Calculated properties

Eu$_{0.75}$Bi$_{0.25}$VO$_4$ (space group I4$_1$/amd), random substitutional alloy
functional: r²SCAN
mean sizes of spin moments in atomic spheres (Eu): 5.94 μB

GdTi$_{0.625}$V$_{0.375}$O$_3$ (space group Pnma), random substitutional alloy
functional: r2SCAN+U
mean sizes of spin moments in atomic spheres (Gd): 6.82 μB
mean sizes of spin moments in atomic spheres (Ti): 0.34 μB
mean sizes of spin moments in atomic spheres (V): 2.02 μB